DFT (r2SCAN) predicts that Ni3Au5 in Cmmm has a bare plasma frequency ωpl of 3.55 eV, a √⟨v_F²⟩ of 3.36 ×10⁵ m/s, a product of resistivity and mean free path of 14.6 ×10⁻¹⁶ Ω m², a lowest Drude plasma frequency of 3.26 eV, a plasma frequency along the direction where it is highest of 3.93 eV and a ρλ product along the best axis of 12.5 ×10⁻¹⁶ Ω m².
DFT (r2SCAN) gives PtCo2W in I-4m2 a bare plasma frequency ωpl of 3.71 eV, a √⟨v_F²⟩ of 3.62 ×10⁵ m/s, a product of resistivity and mean free path of 14.8 ×10⁻¹⁶ Ω m², a lowest Drude plasma frequency of 3.04 eV, a plasma frequency along the direction where it is highest of 4.00 eV and a ρλ product along the best axis of 12.6 ×10⁻¹⁶ Ω m².
DFT (r2SCAN) gives ZnRh4Ni2 in C2/m a bare plasma frequency ωpl of 3.15 eV, a √⟨v_F²⟩ of 2.29 ×10⁵ m/s, a product of resistivity and mean free path of 13.1 ×10⁻¹⁶ Ω m², a lowest Drude plasma frequency of 2.77 eV, a plasma frequency along the direction where it is highest of 3.43 eV and a ρλ product along the best axis of 11.5 ×10⁻¹⁶ Ω m².
DFT (r2SCAN) predicts that PdCa in Cmcm has a bare plasma frequency ωpl of 3.07 eV, a √⟨v_F²⟩ of 5.29 ×10⁵ m/s, a product of resistivity and mean free path of 31.7 ×10⁻¹⁶ Ω m², a lowest Drude plasma frequency of 2.62 eV, a plasma frequency along the direction where it is highest of 3.57 eV and a ρλ product along the best axis of 24.5 ×10⁻¹⁶ Ω m².
r2SCAN+rVV10 predicts that Bi2In2Sc5 in Cmce has a bare plasma frequency ωpl of 1.22 eV, a √⟨v_F²⟩ of 1.53 ×10⁵ m/s, a product of resistivity and mean free path of 58.0 ×10⁻¹⁶ Ω m², a lowest Drude plasma frequency of 0.80 eV, a plasma frequency along the direction where it is highest of 1.44 eV and a ρλ product along the best axis of 41.8 ×10⁻¹⁶ Ω m².
r2SCAN+rVV10 gives SrPuI4 in C2/m a bare plasma frequency ωpl of 0.29 eV, a √⟨v_F²⟩ of 1.60 ×10⁵ m/s, a lowest Drude plasma frequency of 0.13 eV, a plasma frequency along the direction where it is highest of 0.44 eV, a ρλ product along the best axis of 590 ×10⁻¹⁶ Ω m² and a transport spin polarization of 100 %.
DFT (r2SCAN) gives PdCa2 in P-62m a bare plasma frequency ωpl of 2.73 eV, a √⟨v_F²⟩ of 3.85 ×10⁵ m/s, a product of resistivity and mean free path of 27.4 ×10⁻¹⁶ Ω m², a lowest Drude plasma frequency of 2.68 eV, a plasma frequency along the direction where it is highest of 2.76 eV and a ρλ product along the best axis of 26.5 ×10⁻¹⁶ Ω m².
DFT (r2SCAN) predicts that ZnSrSi2 in Cmcm has a bare plasma frequency ωpl of 4.65 eV, a √⟨v_F²⟩ of 8.11 ×10⁵ m/s, a product of resistivity and mean free path of 20.3 ×10⁻¹⁶ Ω m², a lowest Drude plasma frequency of 2.11 eV, a plasma frequency along the direction where it is highest of 5.56 eV and a ρλ product along the best axis of 14.6 ×10⁻¹⁶ Ω m².
DFT (r2SCAN) gives Ta2ScBa3O9 in P-3m1 a bare plasma frequency ωpl of 2.93 eV, a √⟨v_F²⟩ of 4.67 ×10⁵ m/s, a product of resistivity and mean free path of 26.8 ×10⁻¹⁶ Ω m², a lowest Drude plasma frequency of 2.88 eV, a plasma frequency along the direction where it is highest of 2.95 eV and a ρλ product along the best axis of 26.6 ×10⁻¹⁶ Ω m².
DFT (r2SCAN) gives Ir5RhTi2 in Pbam a bare plasma frequency ωpl of 5.40 eV, a √⟨v_F²⟩ of 4.73 ×10⁵ m/s, a product of resistivity and mean free path of 8.75 ×10⁻¹⁶ Ω m², a lowest Drude plasma frequency of 5.18 eV, a plasma frequency along the direction where it is highest of 5.75 eV and a ρλ product along the best axis of 7.91 ×10⁻¹⁶ Ω m².
DFT (r2SCAN) predicts that Zn4NbSc5 in P4/mmm has a bare plasma frequency ωpl of 3.75 eV, a √⟨v_F²⟩ of 3.55 ×10⁵ m/s, a product of resistivity and mean free path of 13.5 ×10⁻¹⁶ Ω m², a lowest Drude plasma frequency of 2.92 eV, a plasma frequency along the direction where it is highest of 4.10 eV and a ρλ product along the best axis of 11.5 ×10⁻¹⁶ Ω m².
DFT (r2SCAN) predicts that Al6PtSi2 in P-62m has a bare plasma frequency ωpl of 5.51 eV, a √⟨v_F²⟩ of 9.06 ×10⁵ m/s, a product of resistivity and mean free path of 16.1 ×10⁻¹⁶ Ω m², a lowest Drude plasma frequency of 4.39 eV, a plasma frequency along the direction where it is highest of 7.26 eV and a ρλ product along the best axis of 9.95 ×10⁻¹⁶ Ω m².
r2SCAN+U predicts that CuFeP2O8 in P1 has a bare plasma frequency ωpl of 0.35 eV, a √⟨v_F²⟩ of 0.74 ×10⁵ m/s, a product of resistivity and mean free path of 336 ×10⁻¹⁶ Ω m², a lowest Drude plasma frequency of 0.18 eV, a plasma frequency along the direction where it is highest of 0.53 eV and a ρλ product along the best axis of 159 ×10⁻¹⁶ Ω m².
DFT (r2SCAN) gives Fe4ZrSc2Si4 in Immm a bare plasma frequency ωpl of 1.60 eV, a √⟨v_F²⟩ of 1.74 ×10⁵ m/s, a product of resistivity and mean free path of 35.8 ×10⁻¹⁶ Ω m², a lowest Drude plasma frequency of 1.31 eV, a plasma frequency along the direction where it is highest of 1.93 eV and a ρλ product along the best axis of 26.0 ×10⁻¹⁶ Ω m².
DFT (r2SCAN) gives ZrCo6Zn5 in Cmmm a bare plasma frequency ωpl of 2.70 eV, a √⟨v_F²⟩ of 2.50 ×10⁵ m/s, a product of resistivity and mean free path of 18.8 ×10⁻¹⁶ Ω m², a lowest Drude plasma frequency of 2.23 eV, a plasma frequency along the direction where it is highest of 3.43 eV and a ρλ product along the best axis of 12.1 ×10⁻¹⁶ Ω m².
DFT (r2SCAN) gives CuCo2Ti in Fm-3m a bare plasma frequency ωpl of 3.93 eV, a √⟨v_F²⟩ of 3.63 ×10⁵ m/s and a product of resistivity and mean free path of 12.1 ×10⁻¹⁶ Ω m².
DFT (r2SCAN) predicts that In4PtBa in Pmma has a bare plasma frequency ωpl of 3.64 eV, a √⟨v_F²⟩ of 6.95 ×10⁵ m/s, a product of resistivity and mean free path of 27.2 ×10⁻¹⁶ Ω m², a lowest Drude plasma frequency of 3.36 eV, a plasma frequency along the direction where it is highest of 3.86 eV and a ρλ product along the best axis of 25.4 ×10⁻¹⁶ Ω m².
DFT (r2SCAN) gives SrLaGaGe in Amm2 a bare plasma frequency ωpl of 1.89 eV, a √⟨v_F²⟩ of 3.59 ×10⁵ m/s, a product of resistivity and mean free path of 51.5 ×10⁻¹⁶ Ω m², a lowest Drude plasma frequency of 1.52 eV, a plasma frequency along the direction where it is highest of 2.18 eV and a ρλ product along the best axis of 41.7 ×10⁻¹⁶ Ω m².
DFT (r2SCAN) gives Rh3CrMg2 in Cmmm a bare plasma frequency ωpl of 3.78 eV, a √⟨v_F²⟩ of 4.72 ×10⁵ m/s, a product of resistivity and mean free path of 17.1 ×10⁻¹⁶ Ω m², a lowest Drude plasma frequency of 3.59 eV, a plasma frequency along the direction where it is highest of 3.90 eV and a ρλ product along the best axis of 16.0 ×10⁻¹⁶ Ω m².
r2SCAN+rVV10 gives CuY6Sb2 in P-62m a bare plasma frequency ωpl of 2.21 eV, a √⟨v_F²⟩ of 2.78 ×10⁵ m/s, a product of resistivity and mean free path of 30.6 ×10⁻¹⁶ Ω m², a lowest Drude plasma frequency of 1.51 eV, a plasma frequency along the direction where it is highest of 3.18 eV and a ρλ product along the best axis of 15.0 ×10⁻¹⁶ Ω m².
DFT (r2SCAN) gives Mn4Sc3Ge4 in Immm a bare plasma frequency ωpl of 1.60 eV, a √⟨v_F²⟩ of 1.45 ×10⁵ m/s, a product of resistivity and mean free path of 30.4 ×10⁻¹⁶ Ω m², a lowest Drude plasma frequency of 1.45 eV, a plasma frequency along the direction where it is highest of 1.68 eV and a ρλ product along the best axis of 26.4 ×10⁻¹⁶ Ω m².
DFT (r2SCAN) predicts that BaPdGa in Pbcm has a bare plasma frequency ωpl of 2.86 eV, a √⟨v_F²⟩ of 4.40 ×10⁵ m/s, a product of resistivity and mean free path of 30.6 ×10⁻¹⁶ Ω m², a lowest Drude plasma frequency of 1.73 eV, a plasma frequency along the direction where it is highest of 3.44 eV and a ρλ product along the best axis of 22.9 ×10⁻¹⁶ Ω m².
DFT (r2SCAN) predicts that Zr2CeLiN4 in Cmcm has a bare plasma frequency ωpl of 1.04 eV, a √⟨v_F²⟩ of 1.00 ×10⁵ m/s, a product of resistivity and mean free path of 67.8 ×10⁻¹⁶ Ω m², a lowest Drude plasma frequency of 0.76 eV, a plasma frequency along the direction where it is highest of 1.36 eV and a ρλ product along the best axis of 51.3 ×10⁻¹⁶ Ω m².
DFT (r2SCAN) predicts that CuIr2B2 in I4/mmm has a bare plasma frequency ωpl of 4.28 eV, a √⟨v_F²⟩ of 5.04 ×10⁵ m/s, a product of resistivity and mean free path of 14.9 ×10⁻¹⁶ Ω m², a lowest Drude plasma frequency of 1.35 eV, a plasma frequency along the direction where it is highest of 5.16 eV and a ρλ product along the best axis of 10.4 ×10⁻¹⁶ Ω m².
r2SCAN+rVV10 gives Fr3Sb in P63/mmc a bare plasma frequency ωpl of 0.42 eV, a √⟨v_F²⟩ of 2.63 ×10⁵ m/s, a lowest Drude plasma frequency of 0.40 eV, a plasma frequency along the direction where it is highest of 0.47 eV and a ρλ product along the best axis of 927 ×10⁻¹⁶ Ω m².
DFT (r2SCAN) predicts that TiCu4Zn in Pmmm has a bare plasma frequency ωpl of 5.57 eV, a √⟨v_F²⟩ of 5.66 ×10⁵ m/s, a product of resistivity and mean free path of 9.34 ×10⁻¹⁶ Ω m², a lowest Drude plasma frequency of 4.69 eV, a plasma frequency along the direction where it is highest of 6.37 eV and a ρλ product along the best axis of 6.91 ×10⁻¹⁶ Ω m².
DFT (r2SCAN) predicts that Sr2Au3Sn6 in P-62m has a bare plasma frequency ωpl of 3.38 eV, a √⟨v_F²⟩ of 5.91 ×10⁵ m/s, a product of resistivity and mean free path of 27.2 ×10⁻¹⁶ Ω m², a lowest Drude plasma frequency of 2.98 eV, a plasma frequency along the direction where it is highest of 4.07 eV and a ρλ product along the best axis of 19.2 ×10⁻¹⁶ Ω m².
DFT (r2SCAN) predicts that IrPd2Zn3Ga3 in P-62m has a bare plasma frequency ωpl of 4.77 eV, a √⟨v_F²⟩ of 6.74 ×10⁵ m/s, a product of resistivity and mean free path of 16.0 ×10⁻¹⁶ Ω m², a lowest Drude plasma frequency of 4.13 eV, a plasma frequency along the direction where it is highest of 5.06 eV and a ρλ product along the best axis of 15.2 ×10⁻¹⁶ Ω m².
DFT (r2SCAN) gives Ag5Al in Cm a bare plasma frequency ωpl of 6.70 eV, a √⟨v_F²⟩ of 10.6 ×10⁵ m/s, a product of resistivity and mean free path of 12.4 ×10⁻¹⁶ Ω m², a lowest Drude plasma frequency of 6.42 eV, a plasma frequency along the direction where it is highest of 7.09 eV and a ρλ product along the best axis of 11.8 ×10⁻¹⁶ Ω m².
DFT (r2SCAN) predicts that Ni6GeSi in P4/mmm has a bare plasma frequency ωpl of 1.92 eV, a √⟨v_F²⟩ of 1.62 ×10⁵ m/s, a product of resistivity and mean free path of 24.8 ×10⁻¹⁶ Ω m², a lowest Drude plasma frequency of 1.92 eV, a plasma frequency along the direction where it is highest of 1.93 eV and a ρλ product along the best axis of 24.7 ×10⁻¹⁶ Ω m².
DFT (r2SCAN) predicts that VFeNiPt in I-4m2 has a bare plasma frequency ωpl of 3.96 eV, a √⟨v_F²⟩ of 3.18 ×10⁵ m/s, a product of resistivity and mean free path of 11.8 ×10⁻¹⁶ Ω m², a lowest Drude plasma frequency of 3.71 eV, a plasma frequency along the direction where it is highest of 4.43 eV and a ρλ product along the best axis of 9.92 ×10⁻¹⁶ Ω m².
DFT (r2SCAN) predicts that CoSmSi3 in I4mm has a bare plasma frequency ωpl of 4.01 eV, a √⟨v_F²⟩ of 5.56 ×10⁵ m/s, a product of resistivity and mean free path of 18.4 ×10⁻¹⁶ Ω m², a lowest Drude plasma frequency of 3.39 eV, a plasma frequency along the direction where it is highest of 4.28 eV and a ρλ product along the best axis of 17.4 ×10⁻¹⁶ Ω m².